DFT results

| Crystal | Space group | System | Theory | Result |
|---|---|---|---|---|
| AlCuNiZr | P-3m1 | neutral antisite Zr on the Cu sublattice (Zr_{Cu}), 32-atom cell | AM05 | density of electronic states g(E) within roughly 0.4 eV on either side of the Fermi level 0.604 states/eV per atom |
| 1T-Te2Ti | - | - | v2-sregTM | density of electronic states g(E) within roughly 0.4 eV on either side of the Fermi level 0.501 states/eV per atom |
| tetragonal Si2Y | - | Ag atom occupying a Si lattice site (Ag_{Si}), 25% Ag | HSEsol | density of electronic states g(E) within roughly 0.4 eV on either side of the Fermi level 0.264 states/eV per atom |
| AuCu5Pt6 | Immm | - | HSE06 | density of electronic states g(E) within roughly 0.4 eV on either side of the Fermi level 0.517 states/eV per atom |
| Si2Sr | R-3m | - | r2SCAN+SOC | density of electronic states g(E) within roughly 0.4 eV on either side of the Fermi level 0.154 states/eV per atom |
| AuNi2Sn4 | R-3m | Pd atom occupying an Au lattice site (Pd_{Au}), 1 in 4 | r2SCAN | density of electronic states g(E) within roughly 0.4 eV on either side of the Fermi level 0.346 states/eV per atom |
| spinel Mg2O4V | - | Mn atom occupying a vanadium lattice site (Mn_{V}), 1 in 4 | optPBE-vdW | density of electronic states g(E) within roughly 0.4 eV on either side of the Fermi level 0.364 states/eV per atom; spin polarisation near the Fermi level 89.13 %; total magnetic moment per cell 5.999 Bohr magnetons; largest atomic spin magnetic moment 3.815 Bohr magnetons |
| CuSiY | P4/nmm | - | HISS | density of electronic states g(E) within roughly 0.4 eV on either side of the Fermi level 0.225 states/eV per atom |